Computed values

rhombohedral NiGeO3 (R-3); rigid-ion Morse (force field); Hill shear modulus: 97.30 GPa; Hill-averaged Young's modulus: 251.2 GPa; Hill-averaged Poisson ratio: 0.291; v_L (polycrystal): 7.353 km/s; polycrystalline shear wave velocity: 3.995 km/s; elastic Debye temperature θ_D: 620.7 K
trigonal Bi2SiN2O2 (P-3m1); vdW-DF-C09; theoretical band gap E_g: 0.86 eV
Na2InFeO4 (P2/m); HSE06; largest atomic spin magnetic moment: 4.214 μB
monoclinic ordered RbNaAuSb0.5P0.5 (Pm); B1WC; theoretical band gap E_g: 1.09 eV
tetragonal tantalum palladium antimonide (TaPd6Sb) (P4/mmm); HSE12s (remark: without LO-TO splitting); highest optical phonon frequency at Γ: 213 cm^-1
rhombohedral NaBiSTe (R3m); PBEsol; static dielectric constant ε_0: 38.2
rhombohedral lanthanum gallium telluride (La2GaTe) (R-3m); r²SCAN; formation energy: -1.19 eV per atom
orthorhombic manganese cobalt silicide (Mn2Co3Si) (Cmmm); BEEF-vdW (remark: doubtful: it includes the strain energy of another functional's geometry); formation energy: -0.27 eV per atom